{"formula": "Ag2CdGeSe2Te2", "sg": "C2", "xc": "SevenNet-0 (machine-learned potential)", "average volume per atom [Å³/atom]": 30.2}